{"compound": "rhombohedral In5Al3P4Sb4", "space_group": "R3m, rhombohedral", "method": "DFT (LDA)", "remark": "doubtful: it includes the strain energy of another functional's geometry", "enthalpy of formation [eV per atom]": -0.18}